DFT results

* Ni3In (space group P63/mmc), Au substituting for Ni, 1 in 18: MS1 (remark: doubtful) spin polarisation near the Fermi level -36.49 %, net spin moment of the cell 7.483 μB
* cubic nickel oxide (space group Fm-3m): r2SCAN (remark: not the ground state; doubtful) spin polarisation near the Fermi level 41.96 %
* tetragonal CoPdNi2(110) surface (space group P4/mmm), 3.6 Å thick layer: PBEsol (remark: doubtful) spin polarisation near the Fermi level -72.92 %
* WV3Se8 (space group Cm), sheet, 2 layers: r²SCAN+D3(BJ) (remark: doubtful) spin polarisation near the Fermi level -13.67 %
* orthorhombic CoNiSi (space group Pnma), magnesium substitutional on silicon (Mg_Si), sublattice concentration 1/8: HSE06 spin polarisation near the Fermi level 1.77 %
* L12 CrPt3(111) surface (space group Pm-3m), 8.9 Å thick layer: AM05 spin polarisation near the Fermi level 41.11 %, largest spin moment on one atom 3.066 μB
* CaCo4As2, film with its surfaces parallel to the (100) planes, ~14 Å thick, indexed on the ordered crystal's axes, outermost As replaced by Bi: PBEsol spin polarisation near the Fermi level -18.17 %, largest spin moment on one atom 1.135 μB
* orthorhombic Hf3MnN (space group Cmcm), neutral hafnium vacancy (V_Hf) (site 1 of 2), calculated in a cell of 30 atoms: HSE06 spin polarisation near the Fermi level -10.06 %, net spin moment of the cell 18.4 μB, largest spin moment on one atom 4.016 μB
* HfTiMnRh (space group P4mm), (110) surface, 8.7 Å film: PBEsol (remark: doubtful) spin polarisation near the Fermi level -51.73 %
* K2NiF4-type Sr2VO4, tantalum substitutional on vanadium (Ta_V), sublattice concentration 1/5: r2SCAN spin polarisation near the Fermi level 96.87 %, net spin moment of the cell 5 μB, largest spin moment on one atom 1.008 μB
* Ag3Ni3TeO8 (space group C2/m), neutral Ag vacancy (site 2 of 2), 30-atom cell: PBEsol (remark: doubtful: the average over energy may be far from the value at the Fermi level itself, and can even change the other way) spin polarisation near the Fermi level 81.56 %
* Ruddlesden–Popper Sr3V2O7, arsenic substitutional on oxygen (As_O) (site 2 of 3), sublattice concentration 1/28: r2SCAN spin polarisation near the Fermi level 89.37 %, net spin moment of the cell 6.996 μB, largest spin moment on one atom 1.049 μB